DD-PBE0 on HSE06 geometries gives an interstitial zirconium atom (Zrᵢ) in diamond cubic silicon (charge +1, spin 3/2, about Td symmetry, nucleus: Si with 4 Si at 2.34 to 2.36 Å, 4.54 Å from the atom with the most spin, mean of 12 alike) a net spin on the atom (in its Voronoi cell) of 0.014 electrons.

DD-PBE0 on HSE06 geometries gives an interstitial hydrogen atom adjacent to boron incorporated on the silicon sublattice (Hᵢ–B_Si) in beta-silicon nitride (charge -1, spin 1/2, about C1 symmetry, nucleus: Si with 4 N at 1.73 to 1.76 Å, 2.57 Å from the atom with the most spin) (remark: this charge is never the stable one) a net spin on the atom (in its Voronoi cell) of -0.003 electrons.

r2SCAN on HSE06 geometries gives an interstitial iron atom (Feᵢ) in monoclinic hafnia (space group P2₁/c, #14) (charge 0, spin 1, about C1 symmetry, nucleus: O with 4 Hf at 2.16 to 2.32 Å and 1 Fe at 2.41 Å, 2.41 Å from the atom with the most spin) a net spin on the atom (in its Voronoi cell) of 0.036 electrons.

PBEsol on HSE06 geometries predicts that fluorine incorporated on the carbon sublattice (F_C) in 4H-silicon carbide (4H polytype, charge +2, spin 1/2, on the quasi-cubic site of C, about Cs symmetry, nucleus: Si with 3 C at 1.82 to 1.84 Å, with the most spin, mean of 2 alike) (remark: this charge is never the stable one) has a net spin on the atom (in its Voronoi cell) of 0.198 electrons.

PBEsol on HSE06 geometries predicts that an interstitial hydrogen atom adjacent to phosphorus incorporated on the silicon sublattice (Hᵢ–P_Si) in α-quartz silicon dioxide (space group P3₂21, #154) (charge -1, spin 1/2, about C1 symmetry, nucleus: P with 1 H at 1.44 Å and 4 O at 1.67 to 1.77 Å, part of the defect and with the most spin) (remark: this charge is never the stable one) has a net spin on the atom (in its Voronoi cell) of 0.474 electrons.